Computed values

Task: estimate the GGA-PBEsol result for monoclinic Ba2MnH7 (Cm) (on the lattice of Ba2ReH7).
Answer: calculated bandgap 0.7 eV

Task: estimate the r²SCAN result for orthorhombic Ba2La2AsP (Imma).
Answer: calculated bandgap 0.0 eV

Q: What does HSE12s+SOC give for rhombohedral PdPbF6 (R-3) (-2% biaxial strain in the (0001) plane) (remark: doubtful: it relaxed to a cell whose proportions differ from the given one's by over 8%)?
A: The calculated bandgap is 3.7 eV.

Q: What does HISS give for hexagonal Zr3Ti3CoSe2 (P-62m)?
A: The calculated bandgap is 0.0 eV.

Task: estimate the HSE result for tetragonal Pd2Si (P4/nmm).
Answer: calculated bandgap 0.0 eV
When Pd2Si (P-62m) is measured, the band gap is 0 eV (a metal, no gap).

Q: What does DD-r2SCANH give for tetragonal MgSe (I-4m2)?
A: The calculated bandgap is 4.6 eV.
In experiments on MgSe (zincblende, F-43m), the band gap is 4.0 eV.

Task: estimate the HSE result for cubic BaSnF6 (Fm-3m) (-0.8% biaxial strain in the (001) plane).
Answer: calculated bandgap 8.2 eV

Task: estimate the GW (G0W0 from HSE06) result for monoclinic CsAlSe2 (C2/c).
Answer: calculated bandgap 4.8 eV

Q: What does HSE give for RuNiCu2Al4 (Pmmm)?
A: The calculated bandgap is 0.0 eV.

Q: What does M06-HF give for Ag2InGaO4 (R-3m) (1 + 1 superlattice)?
A: The calculated bandgap is 9.5 eV.

Q: What does HSE give for rhombohedral ZrNb4VN6 (R3)?
A: The calculated bandgap is 0.0 eV.

Q: What does HSE12+SOC give for rhombohedral In5B2PSb6 (R3m)?
A: The calculated bandgap is 0.0 eV.